Calculated properties

Compound & Case & Functional & Remark & Result \\
\hline
the reaction H2O* + O* → 2 OH* on Si-terminated TaSi2(10-12) precovered with 11.8 O per nm² & 1.53 nm² cell & rev-vdW-DF2 & not checked against measurements; the surface itself rearranges; the layer rearranges into a lower form than its reference; the layer has a lower arrangement that the search missed & ΔrE for separately adsorbed species -1.87 eV \\
SiHCl2 adsorbed on Si-terminated IrSi(011) (axes b < a < c) precovered with 2.5 CH2CHCH2 per nm² & 1.57 nm² cell & r2SCAN+rVV10//rev-vdW-DF2 & the same calculation in rev-vdW-DF2 missed its lab check on clean surfaces & ΔE_form with HCl, SiH₄ and H₂ gases as the energy reference -3.09 eV \\